Relaxed structures from a DFT study of interstitial H near the interface of SiO2 on 4H-SiC(1-100)

They can include metastable forms and reference structures, such as a clean host or a free molecule. Learned potentials proposed many of the starting structures, and made any amorphous part.

A periodic cell (C80H5O69Si112, net moment 1 μB), relaxed in r2SCAN:
266
Lattice="12.3112 0 0 0 10.0772 0 -0.1149 0.7693 25.09" pbc="T T T"
Si 7.556 5.139 0.021
C 4.614 7.179 0.148
Si 10.828 5.12 0.201
Si 4.528 5.265 0.163
C 7.75 7.033 0.201
C 1.502 7.17 0.236
H 3.046 10.023 0.171
Si 1.49 5.28 0.314
C 10.752 7.002 0.359
C 9.158 4.427 0.69
C 6.087 4.563 1.025
Si 9.193 2.641 1.13
Si 6.107 2.678 1.122
Si 3.036 2.772 1.119
Si 3.067 7.756 1.125
Si 6.168 7.759 1.055
Si 12.302 2.637 1.151
C 12.301 4.523 1.168
C 3.043 4.666 1.184
Si 9.218 7.7 1.205
Si 12.288 7.746 1.175
C 3.053 9.623 1.195
C 6.176 9.644 1.155
C 9.2 9.602 1.174
C 12.243 9.626 1.188
H 9.031 4.927 1.673
Si 1.508 0.186 2.04
Si 4.603 0.196 2.02
C 1.535 2.079 2.028
C 4.564 2.095 1.998
C 7.657 2.085 2.043
C 10.736 2.079 2.05
Si 7.677 0.179 2.077
Si 10.728 0.174 2.084
Si 3.059 5.247 2.948
Si 6.127 5.215 2.856
Si 12.296 5.197 2.94
C 3.066 7.136 2.915
C 6.164 7.116 2.855
C 12.291 7.101 2.941
C 9.222 7.159 2.992
Si 9.217 5.397 3.501
Si 1.524 2.709 3.814
Si 4.585 2.712 3.793
Si 7.667 2.695 3.815
Si 10.752 2.69 3.826
C 1.525 4.598 3.839
C 4.603 4.602 3.798
C 7.611 4.568 3.822
Si 1.525 7.745 3.824
Si 4.613 7.75 3.785
Si 7.656 7.771 3.834
C 1.512 9.633 3.821
C 4.606 9.639 3.804
C 7.673 9.646 3.847
C 10.804 4.561 3.863
Si 10.78 7.769 3.86
C 10.754 9.643 3.856
Si -0.012 0.194 4.728
Si 3.059 0.186 4.699
Si 6.127 0.197 4.712
Si 9.214 0.191 4.739
C -0.016 2.084 4.711
C 3.056 2.083 4.697
C 6.124 2.085 4.688
C 9.211 2.086 4.719
Si 1.516 5.228 5.621
Si 4.605 5.229 5.584
Si 7.677 5.235 5.61
Si 10.75 5.232 5.635
C 1.522 7.123 5.609
C 4.608 7.126 5.574
C 7.669 7.13 5.603
C 10.767 7.126 5.625
Si -0.024 2.714 6.49
Si 3.053 2.71 6.473
Si 6.134 2.712 6.462
Si 9.219 2.707 6.504
C -0.021 4.601 6.525
C 3.065 4.6 6.495
C 6.126 4.597 6.483
C 9.216 4.587 6.517
Si -0.013 7.75 6.516
Si 3.068 7.744 6.485
Si 9.217 7.749 6.499
Si 6.135 7.753 6.484
C -0.017 9.637 6.503
C 3.057 9.634 6.481
C 6.137 9.639 6.484
C 9.222 9.637 6.507
C 4.597 2.083 7.331
C 1.508 2.085 7.363
C 7.67 2.083 7.36
C 10.762 2.09 7.402
Si 1.518 10.268 7.38
Si 4.596 10.266 7.36
Si 7.677 10.268 7.377
Si 10.762 10.271 7.401
Si 6.127 5.229 8.248
Si -0.033 5.23 8.301
Si 3.064 5.226 8.287
Si 9.217 5.228 8.286
C -0.026 7.124 8.3
C 3.07 7.121 8.274
C 6.15 7.122 8.253
C 9.22 7.124 8.277
Si 1.498 2.703 9.135
Si 4.601 2.71 9.087
Si 7.67 2.713 9.13
C 7.66 4.601 9.115
C 4.604 9.621 9.128
Si 10.76 2.719 9.194
C 1.504 4.593 9.164
C 4.614 4.598 9.18
C 10.74 4.611 9.228
Si 1.524 7.748 9.163
Si 4.628 7.737 9.15
Si 7.683 7.752 9.159
Si 10.74 7.753 9.193
C 1.512 9.635 9.161
C 7.687 9.638 9.15
C 10.764 9.642 9.181
C 3.062 2.052 9.923
C 6.117 2.075 9.969
C 9.204 2.086 10.03
Si 3.069 10.233 10.016
Si 6.136 10.269 10.002
C -0.006 2.103 10.115
Si -0.015 10.276 10.088
Si 9.223 10.279 10.052
Si 1.496 5.24 10.93
Si 7.653 5.24 10.86
C 1.528 7.131 10.943
C 4.67 7.118 10.938
C 7.688 7.139 10.945
Si 4.654 5.224 10.993
Si 10.728 5.263 11.033
C 10.72 7.156 11.003
Si 3.045 2.705 11.621
Si 6.074 2.681 11.724
Si 9.216 2.692 11.804
C 3.043 4.593 11.76
C 9.128 4.569 11.79
Si 3.118 7.702 11.787
Si -0.021 7.769 11.819
Si 6.18 7.806 11.837
C 3.082 9.574 11.801
C 6.144 9.68 11.771
C 9.227 9.699 11.843
Si -0.007 2.76 11.934
C 6.213 4.555 11.872
C -0.034 4.655 11.937
Si 9.183 7.822 11.882
C -0.013 9.632 11.885
C 4.523 2.094 12.603
C 7.611 2.12 12.642
C 1.619 2.055 12.655
C 10.742 2.093 12.722
Si 1.573 10.228 12.689
Si 4.598 10.28 12.662
Si 7.655 10.332 12.681
Si 10.768 10.298 12.792
O 8.702 4.946 13.165
O 3.291 6.931 13.242
O 12.248 7.11 13.323
Si 7.158 4.451 13.538
Si 2.998 5.34 13.466
O 6.386 7.493 13.466
O 8.98 7.565 13.515
Si 0.091 5.51 13.621
H 10.674 2.481 13.748
O 7.313 2.837 13.898
O 2.127 2.524 13.958
Si 3.771 2.777 14.137
H 4.631 9.821 14.067
O 1.571 5.254 14.21
O 1.717 9.72 14.218
O 7.615 9.72 14.196
O 4.012 4.405 14.34
Si 7.658 8.089 14.339
O 10.825 9.83 14.363
O 11.383 5.079 14.795
O 6.653 5.124 14.884
O 4.2 2.081 15.505
O 2.789 7.754 15.741
Si 1.753 9.008 15.663
O 7.646 7.805 15.931
Si 11.184 9.415 15.891
O 0.232 8.523 15.966
Si 11.318 4.691 16.363
Si 6.098 5.173 16.398
O 10.993 3.107 16.471
O 5.065 6.424 16.462
O 9.951 8.678 16.594
O 2.269 10.119 16.738
O 11.506 0.624 16.798
Si 3.975 7.539 16.838
Si 4.184 2.85 16.931
O 5.472 3.797 16.976
O 2.939 3.871 17.094
O 0.43 4.941 17.137
O 10.102 5.482 17.054
O 4.606 9.039 17.117
Si 8.502 8.359 17.232
O 7.397 5.289 17.305
Si 11.681 2.04 17.475
O 0.92 2.434 17.712
Si 3.562 10.166 17.727
Si 1.514 3.938 17.835
O 7.767 9.654 17.932
O 4.151 1.586 17.952
Si 8.797 5.556 18.008
O 3.225 7.109 18.216
O 8.68 7.163 18.348
O 11.02 2.133 18.94
O 8.931 4.381 19.137
O 3.123 9.607 19.187
O 1.782 4.341 19.375
Si 7.999 10.231 19.464
Si 3.287 8.03 19.552
O 9.567 9.803 19.61
O 7.88 1.813 19.73
O 4.771 7.816 20.141
Si 8.552 3.262 20.283
O 11.658 8.151 20.356
O 6.97 9.371 20.434
Si 11.255 2.156 20.543
O 2.045 7.602 20.464
Si 10.635 9.37 20.741
Si 1.181 4.334 20.875
O 0.178 3.073 21.023
Si 6.09 8.106 21.021
O 9.875 2.793 21.1
O 0.359 5.728 21.073
O 6.95 6.727 21.103
Si 0.578 7.337 21.076
O 11.498 10.712 21.062
O 7.735 4.196 21.368
O 2.42 4.134 21.937
O 9.62 8.949 21.921
Si 7.725 5.672 22.07
O 9.176 6.395 22.387
O 5.512 8.326 22.514
O 0.598 7.893 22.582
Si 9.338 7.879 23.064
O 2.945 8.922 23.095
Si 2.735 4.494 23.483
O 7.076 5.536 23.559
Si 1.416 8.774 23.641
Si 4.483 8.904 23.6
O 4.08 5.412 23.744
O 0.8 10.296 23.687
O 4.957 10.475 23.733
O 7.637 0.831 23.838
O 10.515 0.795 23.874
O 1.454 5.408 23.905
H 10.988 5.568 23.883
O 7.983 8.256 23.914
O 10.614 8.131 24.035
Si 6.174 1.09 24.543
Si 11.994 1.015 24.556
Si 9.075 1.103 24.571
O 2.86 3.249 24.562
O 5.978 2.704 24.733
O -0.099 2.638 24.758
O 9.09 2.716 24.752

A periodic cell (C80H5O69Si112, charge +1), relaxed in r2SCAN:
266
Lattice="12.3112 0 0 0 10.0772 0 -0.1149 0.7693 25.09" pbc="T T T"
C 4.61 7.208 0.142
Si 7.63 5.189 0.175
Si 4.527 5.295 0.155
C 7.768 7.092 0.198
C 1.497 7.196 0.228
H 3.04 10.044 0.169
Si 10.764 5.156 0.334
Si 1.488 5.307 0.3
C 10.75 7.049 0.36
Si 6.163 7.796 1.032
Si 6.088 2.707 1.136
Si 3.03 2.798 1.113
C 6.079 4.598 1.055
C 9.163 4.56 1.132
Si 3.06 7.777 1.118
Si -0.002 2.665 1.151
Si 9.208 2.71 1.226
C -0.002 4.55 1.169
C 3.042 4.691 1.179
Si 9.226 7.782 1.179
Si 12.291 7.773 1.172
C 3.049 9.644 1.193
C 6.171 9.676 1.15
C 9.201 9.673 1.169
C 12.242 9.652 1.186
Si 1.505 0.207 2.037
Si 4.595 0.216 2.016
C 1.536 2.1 2.029
C 4.555 2.115 2.004
Si 7.672 0.181 2.075
Si 10.735 0.197 2.089
C 7.643 2.093 2.082
C 10.755 2.093 2.071
Si 6.046 5.296 2.846
C 6.142 7.16 2.842
H 7.624 3.917 2.914
Si -0.012 5.215 2.941
Si 3.04 5.265 2.94
Si 9.252 5.284 2.889
C 9.224 7.149 2.938
C 12.294 7.114 2.936
C 3.057 7.152 2.911
C 7.649 4.663 3.741
Si 1.519 2.718 3.814
Si 4.566 2.722 3.792
Si 10.76 2.715 3.828
C 1.517 4.606 3.84
C 4.586 4.615 3.803
C 10.738 4.604 3.814
Si 7.669 7.746 3.804
Si 1.518 7.759 3.823
Si 4.593 7.772 3.784
Si 10.768 7.75 3.837
C 1.505 9.648 3.819
C 7.674 9.636 3.846
C 10.749 9.633 3.85
C 4.593 9.655 3.801
Si 7.663 2.505 3.894
Si -0.021 0.195 4.726
Si 3.047 0.196 4.703
Si 6.114 0.166 4.72
Si 9.224 0.16 4.745
C 3.05 2.093 4.7
C 6.097 2.073 4.711
C 9.229 2.07 4.737
C 12.288 2.094 4.711
Si 1.509 5.234 5.618
Si 4.583 5.235 5.585
Si 7.661 5.207 5.612
Si 10.748 5.233 5.599
C 1.514 7.127 5.604
C 4.598 7.13 5.567
C 7.67 7.096 5.569
C 10.752 7.121 5.605
Si -0.03 2.712 6.491
Si 3.043 2.71 6.479
Si 6.121 2.699 6.486
Si 9.218 2.701 6.518
C 3.055 4.6 6.495
C 6.121 4.585 6.456
C 9.207 4.588 6.473
C 12.271 4.6 6.499
Si -0.025 7.747 6.508
Si 3.058 7.747 6.487
Si 6.132 7.736 6.474
Si 9.214 7.734 6.492
C -0.027 9.635 6.497
C 3.049 9.636 6.478
C 6.135 9.624 6.483
C 9.214 9.623 6.507
C 4.587 2.076 7.335
C 1.499 2.083 7.362
C 7.666 2.076 7.359
C 10.755 2.086 7.403
Si 1.509 10.266 7.383
Si 4.588 10.256 7.365
Si 7.673 10.257 7.382
Si 10.756 10.263 7.406
Si 6.123 5.223 8.243
C 6.146 7.113 8.241
Si 3.054 5.226 8.289
Si 9.209 5.227 8.272
Si 12.264 5.229 8.289
C -0.036 7.121 8.289
C 3.063 7.12 8.269
C 9.211 7.118 8.265
Si 1.488 2.7 9.138
Si 4.592 2.703 9.094
Si 7.665 2.704 9.138
C 7.657 4.592 9.098
Si 4.622 7.731 9.149
C 4.598 9.615 9.126
C 7.681 9.631 9.149
Si 10.755 2.712 9.2
C 1.491 4.59 9.153
C 4.609 4.593 9.167
C 10.728 4.604 9.21
Si 1.515 7.745 9.162
Si 7.676 7.746 9.158
Si 10.733 7.748 9.191
C 1.503 9.631 9.159
C 10.757 9.637 9.18
C 3.053 2.047 9.921
C 6.11 2.069 9.966
C 9.198 2.078 10.028
Si 3.061 10.227 10.019
Si 6.129 10.262 10.005
C -0.013 2.098 10.115
Si -0.021 10.271 10.095
Si 9.218 10.271 10.058
Si 1.485 5.236 10.927
Si 7.647 5.234 10.854
C 1.519 7.127 10.936
C 4.665 7.112 10.931
C 7.682 7.132 10.938
Si 4.649 5.219 10.991
Si 10.72 5.258 11.028
C 10.712 7.15 10.996
Si 3.037 2.699 11.624
Si 6.067 2.675 11.726
C 3.035 4.588 11.75
Si 9.211 2.684 11.807
C 9.122 4.56 11.779
Si 3.111 7.697 11.783
Si -0.029 7.765 11.818
Si 6.174 7.8 11.838
C 3.075 9.568 11.799
C 6.139 9.673 11.768
C 9.221 9.692 11.844
Si -0.014 2.755 11.941
C 6.207 4.548 11.861
C -0.045 4.65 11.933
Si 9.176 7.816 11.884
C -0.019 9.627 11.887
C 4.516 2.088 12.599
C 7.604 2.114 12.639
C 1.612 2.048 12.658
C 10.735 2.087 12.725
Si 1.568 10.22 12.7
Si 4.592 10.274 12.664
Si 7.649 10.325 12.684
Si 10.762 10.29 12.803
O 8.698 4.944 13.149
O 3.285 6.925 13.235
O 12.239 7.106 13.317
Si 7.155 4.448 13.534
Si 2.991 5.334 13.462
O 6.383 7.488 13.463
O 8.972 7.557 13.513
Si 0.078 5.508 13.625
H 10.665 2.478 13.751
O 7.308 2.834 13.89
O 2.123 2.522 13.957
Si 3.768 2.772 14.138
H 4.628 9.813 14.066
O 1.561 5.246 14.199
O 1.723 9.709 14.226
O 7.608 9.713 14.196
O 4.008 4.4 14.329
Si 7.653 8.083 14.346
O 10.821 9.821 14.37
O 11.372 5.09 14.802
O 6.649 5.125 14.872
O 4.207 2.07 15.497
O 2.791 7.736 15.746
Si 1.757 8.993 15.675
O 7.644 7.803 15.937
Si 11.184 9.405 15.902
O 0.232 8.514 15.966
Si 11.328 4.684 16.371
Si 6.109 5.16 16.395
O 11.013 3.097 16.453
O 5.076 6.409 16.46
O 9.948 8.667 16.603
O 11.509 0.613 16.807
Si 3.987 7.525 16.837
O 2.277 10.096 16.756
Si 4.199 2.836 16.928
O 5.489 3.781 16.966
O 2.955 3.859 17.085
O 0.449 4.933 17.126
O 10.123 5.459 17.097
O 4.622 9.025 17.101
Si 8.499 8.349 17.245
O 7.422 5.268 17.282
Si 11.694 2.036 17.47
O 0.934 2.425 17.71
Si 3.584 10.149 17.728
Si 1.531 3.929 17.826
O 4.168 1.572 17.946
Si 8.8 5.538 18.026
O 7.768 9.642 17.955
O 3.253 7.097 18.224
O 8.67 7.148 18.357
O 11.029 2.154 18.933
O 8.899 4.375 19.172
O 3.181 9.591 19.199
O 1.804 4.341 19.364
Si 8.019 10.212 19.488
Si 3.332 8.012 19.561
O 9.594 9.799 19.605
O 7.891 1.792 19.781
O 4.814 7.774 20.156
Si 8.565 3.249 20.322
O 11.692 8.157 20.34
Si 11.283 2.164 20.532
O 2.088 7.6 20.481
O 7.018 9.322 20.467
Si 10.675 9.38 20.726
Si 1.203 4.341 20.86
O 0.203 3.081 21.02
O 11.543 10.719 21.041
O 9.906 2.785 21.113
O 0.384 5.735 21.066
Si 0.607 7.342 21.063
Si 6.115 8.076 21.057
O 6.939 6.683 21.241
O 7.786 4.177 21.45
O 2.441 4.149 21.931
O 9.675 8.989 21.932
Si 7.803 5.65 22.155
O 9.243 6.431 22.361
O 5.508 8.361 22.529
O 0.611 7.903 22.572
Si 9.379 7.906 23.054
O 2.937 8.976 23.103
Si 2.745 4.512 23.472
Si 1.405 8.802 23.627
Si 4.475 8.946 23.594
O 4.097 5.426 23.744
O 7.309 5.479 23.714
O 0.774 10.319 23.68
O 4.958 10.516 23.737
O 7.646 0.919 23.85
O 10.496 0.893 23.884
O 1.463 5.427 23.899
O 8.007 8.266 23.902
H 10.696 5.493 24.019
O 10.657 8.143 24.036
Si 6.171 1.137 24.54
Si 11.989 1.053 24.553
Si 9.071 1.225 24.585
O 2.866 3.271 24.561
O 5.973 2.749 24.75
O -0.089 2.672 24.764
O 9.069 2.847 24.818

A periodic cell (C80H5O69Si112, net moment 1 μB), relaxed in r2SCAN:
266
Lattice="12.3112 0 0 0 10.0772 0 -0.1149 0.7693 25.09" pbc="T T T"
Si 10.878 5.304 0.016
Si 4.518 5.304 0.174
C 1.475 7.218 0.235
C 4.589 7.201 0.187
H 3.033 10.057 0.186
Si 1.49 5.331 0.292
C 7.594 6.88 0.582
C 10.704 7.029 0.624
Si 9.18 2.707 0.963
Si 6.123 2.693 1.102
Si 12.258 2.683 1.1
Si 3.016 2.81 1.116
C 5.94 4.562 1.145
C 12.262 4.586 1.066
Si 3.035 7.794 1.142
C 3.021 4.702 1.19
Si 6.089 7.742 1.186
Si 12.262 7.808 1.198
C 6.154 9.642 1.204
C 9.163 9.572 1.244
C 3.03 9.661 1.212
C 12.224 9.676 1.215
Si 9.148 7.683 1.306
H 9.143 4.862 1.781
Si 4.579 0.224 2.042
C 1.496 2.13 2.005
C 4.551 2.128 1.992
C 7.674 2.164 2.015
C 10.69 2.155 2.008
Si 1.484 0.235 2.052
Si 7.662 0.221 2.102
Si 10.693 0.218 2.097
Si 6.091 5.259 2.921
Si 12.236 5.252 2.907
C 3.028 7.175 2.936
Si 3.023 5.285 2.955
C 12.269 7.15 2.969
C 6.083 7.152 2.976
Si 9.166 5.324 3.146
C 9.171 7.18 3.099
Si 1.483 2.75 3.801
Si 4.554 2.748 3.797
Si 7.65 2.756 3.811
Si 10.708 2.752 3.806
C 1.47 4.638 3.82
C 4.552 4.634 3.834
Si 1.493 7.787 3.845
Si 4.552 7.792 3.847
C 1.48 9.677 3.835
C 4.566 9.682 3.833
C 7.603 4.636 3.876
C 10.737 4.636 3.872
Si 7.614 7.8 3.892
Si 10.739 7.797 3.887
C 7.639 9.688 3.875
C 10.722 9.684 3.87
Si 3.021 0.227 4.716
Si 6.096 0.237 4.729
Si 12.263 0.235 4.735
C 3.017 2.122 4.694
C 6.1 2.126 4.684
C 9.183 2.127 4.717
C 12.253 2.128 4.698
Si 9.184 0.233 4.752
Si 1.475 5.263 5.616
Si 4.555 5.262 5.611
Si 7.617 5.267 5.645
Si 10.738 5.267 5.641
C 1.488 7.158 5.629
C 4.558 7.16 5.623
C 7.632 7.162 5.652
C 10.734 7.161 5.651
Si 3.015 2.742 6.474
Si 6.102 2.742 6.465
Si 9.188 2.748 6.498
Si 12.251 2.744 6.486
C 3.018 4.63 6.506
C 6.083 4.628 6.503
C 9.185 4.638 6.507
C 12.257 4.631 6.528
Si 3.026 7.778 6.518
Si 6.097 7.786 6.516
Si 9.186 7.784 6.524
Si 12.264 7.784 6.532
C 3.02 9.668 6.499
C 6.104 9.674 6.502
C 9.191 9.673 6.522
C 12.26 9.672 6.513
C 4.563 2.114 7.333
Si 10.729 0.227 7.412
C 1.471 2.114 7.365
C 7.642 2.118 7.363
C 10.727 2.125 7.405
Si 1.482 10.299 7.393
Si 4.563 10.296 7.373
Si 7.647 10.301 7.39
Si 3.026 5.254 8.3
Si 6.093 5.257 8.266
Si 9.188 5.262 8.289
Si 12.246 5.259 8.308
C 3.034 7.149 8.301
C 6.116 7.15 8.279
C 9.19 7.155 8.297
C 12.256 7.152 8.315
Si 1.464 2.728 9.14
Si 4.57 2.735 9.092
Si 7.641 2.739 9.137
C 7.633 4.627 9.121
C 4.574 9.648 9.141
Si 10.73 2.744 9.199
C 1.47 4.617 9.172
C 4.58 4.623 9.19
C 10.708 4.635 9.231
Si 1.49 7.774 9.185
Si 4.595 7.763 9.172
Si 7.652 7.78 9.177
Si 10.711 7.78 9.208
C 1.479 9.661 9.174
C 7.658 9.665 9.165
C 10.734 9.669 9.193
C 3.03 2.077 9.926
C 6.087 2.099 9.974
C 9.174 2.108 10.037
Si 3.039 10.257 10.024
Si 6.107 10.291 10.016
C -0.037 2.123 10.121
Si -0.046 10.297 10.102
Si 9.195 10.302 10.068
Si 1.468 5.26 10.938
Si 7.628 5.261 10.869
Si 4.627 5.245 11.004
Si 10.7 5.282 11.038
C 4.643 7.138 10.955
C 1.497 7.152 10.963
C 7.661 7.159 10.959
C 10.694 7.175 11.013
Si 3.016 2.725 11.627
Si 6.048 2.698 11.731
Si 9.19 2.708 11.812
C 3.016 4.613 11.768
C 9.104 4.585 11.797
Si 3.091 7.723 11.8
Si -0.053 7.782 11.84
C 3.057 9.594 11.803
C 6.119 9.697 11.786
Si -0.035 2.776 11.939
C 6.188 4.572 11.881
C 12.253 4.668 11.934
Si 6.154 7.822 11.854
Si 9.16 7.84 11.892
C -0.041 9.647 11.899
C 9.202 9.717 11.86
C 4.495 2.112 12.605
C 1.592 2.071 12.662
C 7.584 2.131 12.651
C 10.716 2.11 12.732
Si 1.55 10.244 12.692
Si 4.571 10.299 12.669
Si 7.63 10.342 12.703
Si 10.745 10.315 12.812
O 8.68 4.96 13.172
O 3.266 6.952 13.256
O 12.199 7.106 13.339
Si 7.137 4.463 13.545
Si 2.976 5.359 13.475
O 6.369 7.501 13.481
O 8.966 7.574 13.523
Si 0.066 5.505 13.62
H 10.649 2.503 13.756
O 7.288 2.85 13.905
O 2.101 2.54 13.965
Si 3.746 2.792 14.141
H 4.601 9.841 14.074
O 1.547 5.273 14.214
O 1.716 9.714 14.21
O 7.594 9.719 14.216
O 3.989 4.42 14.346
Si 7.646 8.086 14.355
O 10.819 9.852 14.387
O 11.371 4.999 14.772
O 6.646 5.126 14.898
O 4.183 2.085 15.501
Si 1.757 9.001 15.653
O 2.794 7.751 15.762
O 7.653 7.766 15.942
O 0.245 8.495 15.939
Si 11.191 9.37 15.895
Si 11.299 4.597 16.336
Si 6.08 5.172 16.407
O 5.079 6.447 16.445
O 10.999 3.009 16.461
O 9.988 8.557 16.562
O 2.25 10.133 16.713
Si 3.994 7.555 16.843
O 11.477 0.534 16.876
Si 4.151 2.851 16.929
O 5.429 3.808 16.979
O 10.052 5.366 16.981
O 2.896 3.86 17.073
O 0.386 4.879 17.139
O 4.593 9.07 17.117
Si 8.561 8.238 17.238
O 7.361 5.26 17.339
Si 11.676 1.971 17.505
O 0.913 2.378 17.728
Si 3.523 10.178 17.722
Si 1.484 3.893 17.837
O 4.11 1.596 17.958
Si 8.797 5.443 17.993
O 7.886 9.516 18.003
O 3.308 7.105 18.246
O 8.755 7.048 18.351
O 11.026 2.086 18.976
O 8.946 4.233 19.075
O 3.049 9.6 19.165
O 1.767 4.295 19.373
Si 8.152 10.077 19.522
Si 3.406 8.061 19.553
O 7.968 1.643 19.655
O 9.706 9.642 19.744
O 4.916 8.042 20.069
O 12.157 8.307 20.062
Si 8.526 3.11 20.203
Si 11.246 2.145 20.584
O 2.368 7.486 20.617
O 7.18 9.285 20.579
Si 10.967 9.261 20.676
Si 1.178 4.356 20.876
O 6.873 6.612 20.91
O 0.437 5.806 21.024
Si 0.817 7.386 21.018
Si 6.182 8.073 21.044
O 9.824 2.723 21.114
O 0.114 3.145 21.056
O 7.473 3.948 21.146
O 11.57 10.714 21.117
O 9.24 5.825 21.658
Si 7.635 5.458 21.752
O 10.379 8.33 21.849
O 2.419 4.144 21.935
O 0.678 8.01 22.498
Si 9.949 6.977 22.57
O 5.594 8.233 22.558
O 2.998 8.93 23.113
O 7.076 5.549 23.296
Si 2.753 4.53 23.473
O 11.104 6.292 23.495
O 8.755 7.46 23.547
Si 1.46 8.821 23.636
Si 4.536 8.87 23.612
O 0.835 10.338 23.717
O 4.992 10.442 23.724
O 4.104 5.435 23.753
O 1.496 5.478 23.879
O 7.631 10.655 23.892
O 10.514 10.655 23.919
H 9.347 4.556 24.028
Si 7.94 6.34 24.462
Si 9.066 0.917 24.607
Si 6.192 1.03 24.574
Si 11.976 1 24.568
O 2.847 3.288 24.558
O 9.052 2.516 24.731
O 12.128 2.637 24.721
O 6.035 2.657 24.735
C 9.203 5.05 25.001
